DFT results

alpha-aluminum, diffusion of the Cu_Al-V_Al complex, path: the lowest for long-range travel | RPBE | migration energy ΔEm 0.50 eV
otherwise H-covered Ge(110), band of the rock of SiH3 bonded to Si (2 modes per cell) at the reacting site after the step Si2H6(g) → Si2H5* + H* (at two bonded surface atoms (bare Ge and bare Ge)), 1.4 nm² cell | r²SCAN+rVV10 (remark: not checked against measurements; this method's intensities are noisy on Si and Ge, and weak ones by twofold or more; the product may have lower forms) | out-of-plane IR intensity per cell 9.0 km/mol
the aqueous equilibrium [NiF2(H2O)4] + F⁻ ⇌ [NiF3(H2O)3]⁻ + H2O | ωB97M-V/SMD//B3LYP-D4 with 12 explicit outer waters (remark: this method missed its lab check; the method's mean absolute error on like measurements is 1.8 log units) | common logarithm of the equilibrium binding constant at 25 °C -1.1 | standard Gibbs free energy of reaction at 25 °C 6.3 kJ mol⁻¹
lone copper adatom at a close-packed step on Cu(100) whose edge has germanium in every second site | RPBE (remark: the same calculation in r2SCAN+rVV10 missed its lab check on metal adatoms; the added element's arrangement is assumed) | step-foot adsorption energy, E_ads = E(slab+atom) − E(slab) − E(atom) -2.733 eV
the gas-phase dissociation Ga(NH3)⁺ → Ga⁺ + NH3 | ωB97M-V//ωB97X-D3(BJ) (remark: not checked against measurements) | D(0 K) 1.31 eV
amorphous Al2O3 with 7.2 OH/nm², Mo(CO)6 adsorbed on a full inhibitor layer of aniline (bound by aniline + OH* → C6H6N* + H2O; 4.5 per nm²), cell footprint 1.11 nm², gas pressure set to 10 Pa | transition-state theory on ωB97M-V//r²SCAN+rVV10 (remark: not checked against measurements; one patch of a glass that a learned potential made; the slab has a lower form; with estimated vibrations) | log10 θ_mol,eq (fractional, non-reactive) at 250 °C -9.5
diamond cubic Si [Fd-3m], Ga on Si's site next to a vacancy of Si, charge 0, spin 1/2, about Cs symmetry, nucleus: Si with 4 Si at 2.35 to 2.36 Å, 3.83 Å from the atom with the most spin, mean of 2 alike | HSE06 hybrid DFT | net unpaired spin inside the atomic Voronoi polyhedron 0.036 electrons | atomic s spin population ρs (PAW sphere) 0.003 electrons | p-orbital spin population in the atom's PAW sphere 0.013 electrons | d-projected spin magnetization within the atom's PAW sphere 0.001 electrons
1H-WS2 monolayer, free-standing, with two side-by-side S vacancies in the upper S plane and one Bi atom, transition state for permeation through the layer | r²SCAN+rVV10 | distortion energy of the sheet 7.81 eV
scandium trialuminide [Pm-3m, No. 221], silver dopant on a scandium site | r2SCAN meta-GGA | relaxation volume V_rel calculated with a supercell of 216 lattice sites 0.3 Å³ | nearest defect atom–Al distance 2.87 Å | Bader charge of the Ag defect atom -0.71 e
thermal ALD of Ir on Ir(111) using sequential exposures to Ir(acac)(CO)2, HI and H2, doses: 10 Pa for 2 s then 100 Pa for 10 s then 100 Pa for 10 s, with 5 s purges, acac: acetylacetonate | a mean-field microkinetic model on r²SCAN+rVV10//rev-vdW-DF2 (worse than guessing on published processes) (remark: this model missed its lab check; the model has no sink for the precursor's carbon, so any that stays limits growth) | ALD window start temperature (temperature scan 50 to 400 °C) 175 °C
tetragonal P42/nmc ZrO2 with Gd substituting 18.8% of the cation sites and charge-compensating vacancies on 4.69% of the O sites, stress-free, Zr26Gd6O61 SQS supercell, one configuration | r2SCAN meta-GGA (remark: the same calculation in r2SCAN+rVV10 missed its lab check; the polar phase is strongly distorted; a more distorted form of the stress-free polar phase is lower; the tetragonal cell has distorted in this method; nearer to cubic than to tetragonal) | relative energy with respect to the ferroelectric Pca2_1 phase -66.3 meV per formula unit
Ge-Si bond oxidation in an aqueous medium with HO2⁻ as the oxidant (SiGe represented by a Ge(SiH3)3-SiH3 cluster), stepwise oxidation mechanism, 3 additional explicit waters, etchant concentration 1 mol/L | r²SCAN-D4/SMD//B3LYP-D4 (remark: this method missed its lab check; no saddle was found, so a constrained structure stands in for it) | Gibbs energy at 25 °C of the second transition state, where the germanium–silicon bond breaks, referenced to infinitely separated reactants 11.3 kJ mol⁻¹
the gas-phase dissociative electron attachment e⁻ + SnHBr2 → SnBr2 + H⁻ | ωB97M-V//ωB97X-D3(BJ) (remark: not checked against measurements) | minimum energy thermochemically required for the reaction at 0 K 0.36 eV
the gas-phase reaction WMe6 + H2O → WMe5(OH) + CH4 | ωB97M-V//PBE0-D3(BJ) (remark: not checked against measurements; the barrier from the reactants' complex may be much higher) | single-step enthalpy of the transition state relative to separated reactants at 298 K 38.7 kJ mol⁻¹ | Gibbs free energy of activation at 298 K and 1 bar (one step, relative to separated reactants) 89 kJ mol⁻¹ | Gibbs free energy of activation at 500 K and 1 bar (one step, relative to separated reactants) 123 kJ mol⁻¹ | Gibbs free energy of activation at 700 K and 1 bar (one step, relative to separated reactants) 156 kJ mol⁻¹
an adlayer of atomic N on Hf/N-terminated HfN(100), 1.03 nm² cell | optB88-vdW//rev-vdW-DF2 (remark: not checked against measurements; the surface itself rearranges; the program warned about an electronic state) | mean formation energy per adsorbate at 3.9 per nm², against N2(g) 0.20 eV | mean formation energy per adsorbate at 10.7 per nm², against N2(g) 0.40 eV | mean formation energy per adsorbate at 11.7 per nm², against N2(g) 0.53 eV
amorphous In-Ga-Zn oxide (In:Ga:Zn = 5:1:6), In atom (bonded to 6 O; 3.93 Å from the defect) at an O vacancy holding two H (charge 0; as two H on metals; the missing O was bonded to 2 In and 1 Ga; nearest metals Ga at 1.8 Å, In at 2.1 Å, Zn at 3.0 Å, In at 3.2 Å and Zn at 3.4 Å) | r2SCAN meta-GGA (remark: such values missed their lab check, which had only other elements; a learned potential made the glass; includes a lasting rearrangement of the glass) | ¹¹⁵In NMR quadrupolar coupling parameter C_Q -173 MHz | EFG asymmetry parameter η 0.68
a-SiN:H with 20 at.% H (Si44N62H26 model), reaction Si-N + NH3 → Si-NH2 + H-N of one molecule with one Si-N bond, single typical site: bond length 1.72 Å, Si under attack with 4 N neighbors, departing N with 3 Si neighbors and angles to the bond of 123° and 147° | r²SCAN+rVV10 (remark: this method missed its lab check on reaction energies; the glass is a bond-switching model; other bonds change too; the attacked bond doesn't fully break) | free energy change of the reaction at 25 °C with every gaseous species at 1 bar 3.58 eV | free energy change of the reaction at 400 °C with every gaseous species at 1 bar 4.27 eV | free energy change of the reaction at 900 °C with every gaseous species at 1 bar 5.16 eV
amorphous InGaZnO4, Zn atom (bonded to 5 O; 3.24 Å from the defect) at interstitial H (charge -1; as a hydroxyl; nearest metals Ga at 2.4 Å, Ga at 2.5 Å, Ga at 2.7 Å, In at 2.8 Å and Ga at 2.9 Å) | LAK on r²SCAN geometries (remark: such values missed their lab check; a learned potential made the glass; it may ionize in a larger cell; metals trap two of the electrons, and in HSE06 such forms are almost never as stable as charge +1) | ⁶⁷Zn quadrupolar coupling constant C_Q 10.9 MHz
a-InGaZnO (In:Ga:Zn = 2:1:1), In atom (bonded to 5 O at 2.13 to 2.31 Å), pristine, quenched model 5 | r²SCAN with semicore states (remark: such values missed their lab check, which had only other elements; a learned potential made the glass) | ¹¹⁵In NMR quadrupolar coupling parameter C_Q 116 MHz
Σ57 (445)[1-10] symmetric tilt grain boundary in CsCl-type NiAl | r²SCAN + Landauer transport (remark: this method missed its lab check on pure metals' clean boundaries) | specific resistance 0.657 fΩ m² | average reflection probability R 41.4 % | ballistic Landauer conductance per unit area 0.6301 ×10¹⁵ S/m²
hydroxylated low-quartz SiO2(0001) with 9.7 geminal Si-OH per nm², etch step (*O)2Si(OH)2 + HF(g) → (*O)2SiF(OH) + H2O(g) (HF replacing OH), 1.44 nm² supercell | HSE06-D3(BJ)//r²SCAN+rVV10 (remark: r2SCAN+rVV10 missed its lab check on barriers) | intrinsic barrier from the adsorbed state 1.14 eV | apparent activation barrier relative to the separated reactants 0.59 eV | activation energy of the reverse reaction, measured from the adsorbed products 1.11 eV
interstitial H in amorphous In-Ga-Zn oxide (In:Ga:Zn = 3:1:2) | HISS (remark: a learned potential made the glass; the activation energy is too high, to judge by measurements) | standard deviation across samples of the long-range diffusion barrier starting from the lowest-energy site, charge +1 0.16 eV
Ta3AlC2 [P63/mmc], (10-11) top surface, current along [-12-10], single crystal with fully diffuse surfaces | r²SCAN + a Boltzmann size-effect model (remark: not checked against measurements; its bulk resistivity comes from a calculation that missed its lab check) | thin-film resistivity at 295 K and 5 nm thickness 80.9 μΩ-cm | thin-film resistivity at 295 K and 10 nm thickness 55.5 μΩ-cm | thin-film resistivity at 295 K and 20 nm thickness 40.8 μΩ-cm
AlZr3 [Pm-3m, No. 221], aluminum vacancy | r²SCAN + dilute-defect thermodynamics (remark: not checked against measurements) | low-temperature effective formation energy at exact stoichiometry 2.37 eV
an O vacancy with added 2 H near the interface of amorphous Al2O3 on bixbyite In2O3(001), 5.2 Å into the amorphous Al2O3 from interface 1 | HSE06 hybrid DFT (remark: one site in one model; a nearby site is lower; a lower state of another sort isn't counted; a lower structure may be missing; the passivant doesn't stay bonded at the defect; includes a wider rearrangement of the stack; not checked against measurements) | binding energy (positive if bound) relative to 2 separate atoms of interstitial H 4.9 Å into the amorphous Al2O3 (Fermi level at the VBM of bixbyite In2O3) 0.86 eV
P-doped silica glass (PSG, atomic P/Si = 1/8, Si32P4O74 supercell), reaction P-O + HCl → P-Cl + H-O of one molecule with one P-O bond, at a representative 1.57 Å P–O bond, attacked P coordinated by 4 O, leaving O by 1 P and 1 Si, P–O–Si angle 134° | PBE0-D3(BJ) on r²SCAN+rVV10 geometries (remark: the same calculation in r2SCAN+rVV10 missed its lab check on reaction energies; the glass is a bond-switching model) | ΔE_rxn (vs. free molecule + empty glass, negative = favourable) 0.48 eV
OH⁻ attack on Si(SiH3)(SnH3)(OH)–H (molecular model of SiGeSn) in water with rupture of the Si–H bond, microsolvated by 3 extra waters, 1 mol/L etchant, associative route | B3LYP-D4/C-PCM (remark: this method missed its lab check) | free energy rise between the two structures that determine the ωB97M-V barrier (25 °C) 72.7 kJ mol⁻¹
single Cu atom adsorbed on clean InP(110) | transition-state theory on PBEsol with r²SCAN+rVV10's prefactor (remark: the same calculation in r2SCAN+rVV10 missed its lab check on barriers) | single-path hopping rate in the second most favourable direction at 25 °C 0.00013 s⁻¹ | single-path hopping rate in the second most favourable direction at 100 °C 0.23 s⁻¹ | single-path hopping rate in the second most favourable direction at 250 °C 1200 s⁻¹ | single-path hopping rate in the second most favourable direction at 400 °C 130000 s⁻¹
CH3N adsorbed on the Mo(110) surface | RPBE//rev-vdW-DF2 (remark: the same calculation in rev-vdW-DF2 missed its lab check) | E_f [CH4(g)/NH3(g)/H2(g) reference] 0.11 eV
a-InGaZnO (In:Ga:Zn = 3:1:1), O atom (bonded to 3 In and 1 Ga; 3.78 Å from the defect) at interstitial H (charge +1; as a hydroxyl; nearest metals In at 2.5 Å, Ga at 2.6 Å, In at 2.7 Å, In at 2.7 Å and In at 2.8 Å) | LAK on r²SCAN geometries (remark: such values missed their lab check; a learned potential made the glass) | ¹⁷O quadrupolar coupling constant C_Q -1.29 MHz
Pca2₁ ZrO2 with Gd on 3.12% and Nb on 3.12% of the cation sites, stress-free, one Zr30GdNbO64 SQS, most favourable unconstrained ferroelectric reversal path identified in a cell of 32 f.u. | r2SCAN meta-GGA (remark: not checked against measurements) | ferroelectric switching barrier 31.0 meV per formula unit
sinoite (disilicon dinitride oxide), silicon vacancy, total magnetic moment 0 μB for q = -2 and 1 μB for q = -3, metastable configuration at q = -2 | HSE06 hybrid DFT (remark: a lower electronic state was found; the carrier changes its orbital on the way; one vibration describes it poorly; from an extrapolated curve; such barriers missed their lab check, and real ones can be far lower) | classical activation energy for electron capture at charge -2, from the CC diagram 0.09 eV